First-principles data

With r2SCAN, we obtain for LiMg2ReN4 (space group Pmn21) (at 300 K) a lattice thermal conductivity κ$_L$ of an individual 100 nm crystallite along the a axis of 7.7 W/(m K), an intragranular κ$_{lat}$ along the b axis (grain size 100 nm) of 7.8 W/(m K) and a lattice contribution to the thermal conductivity along c within one grain of size 100 nm of 11 W/(m K).
Calculations on HfGeS$_3$ (space group Pnma) (at a temperature of 600 K) with r2SCAN+rVV10 yield a median free path of the heat carriers of 9.5 nm, a median velocity of the phonons responsible for heat conduction of 1.8 km s⁻¹ and a median lifetime of heat-carrying phonons of 4.4 ps.
Calculations on Ac$_4$O$_2$S$_3$F$_2$ (space group P$\bar{3}$m1) with r2SCAN yield an isochoric specific heat capacity (298 K) of 0.232 J/(g K).
With r2SCAN, we obtain for Cu$_3$O$_2$F$_2$ (space group P2$_1$/c) (at a temperature of 300 K) a κ$_{ph}$ of 3.9 W/(m K), a κ$_L$ (isotopically pure) of 3.9 W/(m K), a κ$_L$ at 100 nm grain size of 2.8 W/(m K), a phonon thermal diffusivity D$_{ph}$ of 1.3 mm²/s, an isochoric heat capacity Cv of 3.00 MJ/(m³ K) and a specific-heat-weighted anharmonic phonon linewidth in percent of frequency of 3.5.